a 6-layer stack of BN in Ab Bc Ca Bc Ca Bc stacking, sites lettered from the bottom, anions in capitals; rev-vdW-DF2 (remark: not checked against measurements; this method probably binds layers somewhat too strongly); binding energy per pair of adjacent layers 21.42 meV Å⁻²
CH3OH adsorbed on the Mo(321) surface with 1.8 preadsorbed acetylacetonate ligands per nm², 1.67 nm² cell, acac: acetylacetonate; RPBE//rev-vdW-DF2 (remark: the same calculation in rev-vdW-DF2 missed its lab check on clean surfaces; the layer has a lower arrangement that the search missed; the clean surface's cell may differ in width); change in adsorption energy relative to the clean surface (positive = weaker binding) 0.03 eV
α-quartz SiO2(10-10) with 7.6 vicinal silanols per nm², etch step (*O)3Si(OH) + HF(g) + NH3(g) → (*O)2SiF(OH) + *OH + NH3(g) (HF breaking the Si-O back bond, with NH3 as the proton's relay), lateral cell size: 1.31 nm²; HSE06-D3(BJ)//r²SCAN+rVV10 with a ωB97M-V cluster correction (remark: not checked against measurements; a proton is already shared or passed in the adsorbed state); pre-reaction coadsorption energy of the two molecules (negative values indicate binding) -1.63 eV
adsorbate-free Si(111)-2×2 surface with adatoms, gain peak (mostly the symmetric Si-H stretch of SiH2 bonded to two Si) in the infrared difference spectrum (after less before, reacting groups only, field normal to the surface, 20 cm-1 line width) of the step Si2H6(g) → Si2H5* + H* (at an adatom and the nearest rest atom (bare Si and bare Si)), slab model with a cell area of 1.5 nm²; r²SCAN+rVV10 (remark: not checked against measurements; the product may have lower forms); IR intensity gain per cell, expressed as a single line of equal peak height 3.1 km/mol
Ge(111) with a monolayer of H (one on each outermost Ge atom), etch step (*Ge)SiH2(OH) → *GeH + SiH(OH)(g) (SiH(OH) leaving), lateral cell size: 1.25 nm²; r²SCAN+rVV10 (remark: this method missed its lab check on desorption); net energy change of the reaction ending in isolated products 2.55 eV
reaction MoCp2* + H* → Mo(Cp)* + CpH* on Si-terminated Mo5Si3(110); optB88-vdW//rev-vdW-DF2 (remark: this method puts whole depositions too far uphill); surface reaction energy ΔE, each adsorbate in its own cell -0.81 eV
H interstitial in amorphous In-Sn-Zn-O (In:Sn:Zn = 1:1:1), EF at the CBM, referenced to ½H2; HSE06 (remark: a learned potential made the glass; not checked against measurements); standard deviation among samples of the formation energy at the energetically most favorable site, charge +1 0.14 eV; inter-sample SD of ΔEf at the energetically preferred site in the -1 charge state (only the hydride included in the -1 state) 0.25 eV
TiN [No. 225], [221] tensile deformation with full transverse and shear relaxation; r2SCAN (remark: past the first instability in r2SCAN); volume strain εV in tension at ε = 12.5% 7.0 %
SnF4 surface with (001) orientation, reaction Sn* + 4 F* + 4 Si(CH3)3(OCH3)(g) → Sn vacancy + Sn(OCH3)4(g) + 4 SiF(CH3)3(g) at a top Sn atom (originally bonded to 6 F), in-plane supercell area: 1.65 nm2; HSE06-D3(BJ)//r²SCAN+rVV10 (remark: r2SCAN+rVV10 missed its lab check on which materials etch); ΔE_overall per atom removed 3.14 eV
rutile GeO2, As–As defect pair (As_Ge–As_Ge), charge +1, spin 1/2, about C2v symmetry, nucleus: O with 2 As at 1.81 to 2.01 Å and 1 Ge at 1.95 Å, 2.01 Å from the atom with the most spin, mean of 2 alike; r²SCAN on HSE06 geometries (remark: this charge is never the stable one); CQ(¹⁷O) 9.05 MHz; N↑ − N↓ in the atom's Voronoi cell 0.084 electrons
bond scission in MoO(HCl)(NH)* to give MoO(NH)* and HCl* on a β-Mo2N(001) slab terminated by Mo and N atoms; harmonic transition-state theory on RPBE//rev-vdW-DF2 (remark: the program warned about an electronic state; no saddle was found on the path); 200 °C forward rate constant, log10(k/s⁻¹) 12.9; 300 °C forward rate constant, log10(k/s⁻¹) 13.1; 400 °C forward rate constant, log10(k/s⁻¹) 13.1; base-10 logarithm of the per-site reverse rate constant in s⁻¹ at 300 °C and unit coverages 13.1
monoclinic ZrO2, Al–F defect pair (Al_Zr–F_i), charge -1, spin 1/2, about C1 symmetry, nucleus: Zr with 8 O at 2.05 to 2.36 Å, 2.23 Å from the atom with the most spin; r²SCAN on HSE06 geometries (remark: this charge is never the stable one; the isotropic part lacks core polarization; in a test radical the isotropic part was over 25% off the all-electron value); ⁹¹Zr dipolar hyperfine term T (A∥ = a_iso + 2T) 0.41 MHz
amorphous In-Ga oxide (In:Ga = 1:5), O atom (bonded to 3 In and 1 Ga; 2.83 Å from the defect) at an O vacancy holding one H (charge +1; as H on metal; the missing O was bonded to 1 In and 2 Ga; nearest metals Ga at 2.0 Å, In at 2.1 Å, Ga at 3.0 Å, Ga at 3.1 Å and Ga at 3.6 Å); r2SCAN (remark: not checked against measurements; a learned potential made the glass; without the cell's charged background, about 0.2 eV higher per unit of positive charge; with the core hole its sign may differ); initial-state O 1s core-level shift (CLS) from the mean O binding energy in the defect-free film 0.93 eV; initial-state chemical shift of the O 1s XPS binding energy from the same atom's defect-free value -0.01 eV
β-Ga2O3, Fe substituting for Ga (Fe_Ga), octahedrally coordinated Ga site, +1 charge state, spin with 2 unpaired electrons, without carrier scattering, 1e20 cm⁻³ defects; PBEsol (partly with r²SCAN force constants) + T-matrix and Boltzmann transport (remark: the same calculation in r2SCAN missed its lab check on dopants that give free carriers; leaves out scattering by the defect's spin or reorientation; the change in the bonds probably reaches beyond the atoms calculated; the longest shear waves are probably too slow; sensitive to a small gap between the defect's levels); mean rate of pure mass-difference scattering of phonons by defects at 1 THz 0.0036 ns⁻¹
amorphous gallium zinc oxide with an atomic Ga:Zn ratio of 2:1, Zn atom (bonded to 4 O; 3.78 Å from the defect) at interstitial H (charge -1; as H on metal; nearest metals Ga at 1.6 Å, Ga at 3.3 Å, Ga at 3.4 Å, Ga at 3.5 Å and Ga at 3.5 Å); HSE06 on r²SCAN geometries (remark: such values missed their lab check; a learned potential made the glass; usually not the lowest form at this charge); ⁶⁷Zn NMR quadrupolar coupling parameter C_Q 31.4 MHz
zinc-blende GaAs [F-43m], Te on As's site next to a vacancy of As, net spin 0 μB at charge +2 and 1 μB at charge +1; r²SCAN + one-dimensional multiphonon theory with HSE06 coupling (remark: one charge is never the lowest (negative U); one vibration describes it poorly; from an extrapolated curve; other routes probably dominate; such values missed their lab check badly, and real capture can be far faster); direct NMP electron capture cross section, 300 K, charge state +2 3.6e-14 cm²